Simulation summary

Within HSE06 on r²SCAN geometries, an In atom (bonded to 5 O; 3.74 Å from the defect) at an O vacancy (charge 0; the missing O was bonded to 2 Ga and 1 Zn; nearest metals Ga at 1.6 Å, Ga at 1.7 Å, Zn at 2.6 Å, Ga at 3.3 Å and Zn at 3.5 Å) in low-density amorphous InGaZnO4 (5.24 g/cm³) (remark: such values missed their lab check, which had only other elements; a learned potential made the glass) is found to have a ¹¹⁵In nuclear quadrupole coupling constant (C_Q) of -360 MHz.